Computed values

With DFT-r2SCAN, we obtain for a (10$\bar{1}$2) slab of Hf$_5$As$_4$ (P6$_3$/mcm, hexagonal) a γ$_{surf}$ of 1.1 J/m².
Calculations on In$_2$Pt$_3$Zr$_3$Sb (Imm2, orthorhombic) with DFT-r2SCAN yield a bulk modulus of 139 GPa.
Calculations on a (001) slab of Au$_{10}$Ag$_2$Cu$_{21}$Pd$_3$ (P4/mmm, tetragonal) with RPBE yield a ΔE_O (RPBE) of 1.94 eV, an OOH adsorption energy (RPBE) of 3.99 eV and a ΔE_O* − ΔE_OOH* from RPBE of -2.05 eV.
Calculations on MoSeCl (P$\bar{1}$, triclinic) with r2SCAN+rVV10 yield a ρ of 5.57 g/cc, an energy above the convex hull of competing phases of 32 meV atom⁻¹ and a cohesive energy of 4.28 eV atom⁻¹.
Calculations on BaGeF$_6$ (R$\bar{3}$m, rhombohedral) with DD-r2SCANH with spin-orbit coupling yield a theoretical VBM–CBM gap of 12.2 eV.
Calculations on Ga$_3$ScO$_6$ (R3, rhombohedral) with DFT-r2SCAN yield a ΔH$_f$ of -2.5 eV atom⁻¹.
With DFT-r2SCAN, we obtain for ScTaGe (P-62m) a shear modulus μ of 64 GPa and an E of 164 GPa.
With r2SCAN+rVV10, we obtain for SnTi$_5$Ag$_{12}$S$_{18}$ (P2$_1$, monoclinic) a ρ of 5.43 g/cc, an energy above the convex hull of competing phases of 16 meV atom⁻¹ and a cohesive energy of 4.09 eV atom⁻¹.
With DFT-HSE06, we obtain for KIrS$_2$O$_8$ (C2/m, monoclinic) a magnetic moment per atom of 0.0 μ_B/atom.
With HSEsol, we obtain for Al$_2$Cu$_2$Si$_3$P$_4$Se$_4$ (P$\bar{4}$, tetragonal) a theoretical minimum direct band gap of 1.84 eV, a ρ of 3.92 g/cc and an energy above the convex hull of competing phases of 35 meV atom⁻¹.
With DFT-r2SCAN, we obtain for Ti2BiO (Cmcm) (remark: the magnetic order is undecided) a site magnetic moment (max.) of 0.19 μB, a volume magnetization μ$_{0M}$ of 0.00 T, a magnitude of the spin polarization at the Fermi level of 0.00 % and a magnetic energy difference ΔE = E$_{other}$ − E$_{FM}$ (lowest-energy other order) of -5 meV per magnetic atom.
Calculations on HfCaSr$_3$O$_6$ (R$\bar{3}$c, rhombohedral) with DFT-HSE06 yield a theoretical minimum direct band gap of 5.60 eV and a theoretical energy gap including spin-orbit interaction of 5.52 eV.
With r2SCAN+rVV10, we obtain for a (21$\bar{3}$4) slab of AlSc$_3$O$_6$ (R$\bar{3}$, rhombohedral) a semi-local DFT electron affinity (EA) of 1.33 eV and a semilocal ionisation potential IP = E$_{vac}$ − E$_V$ of 6.31 eV.
With DFT-r2SCAN, we obtain for the (110) surface of Co2GaAl (Fm-3m) (slab: large) a ΔE_H* (r2SCAN) of -0.66 eV, an E$_{ads}$ of CH$_3$ (r2SCAN) of 0.47 eV and a ΔE(H*) − ΔE(CH$_3$*) computed with r2SCAN of -1.13 eV.
With DFT-r2SCAN, we obtain for Ga$_2$Mn$_5$N (Cmmm, orthorhombic) a magnetic energy difference ΔE = E$_{other}$ − E$_{FM}$ (lowest-energy other order) of -117 meV per magnetic atom.
Calculations on SnO$_5$S (C2/c, monoclinic) with DFT-r2SCAN yield a ρ of 4.15 g/cc, an energy above the convex hull of competing phases of 24 meV atom⁻¹ and a cohesive energy of 4.43 eV atom⁻¹.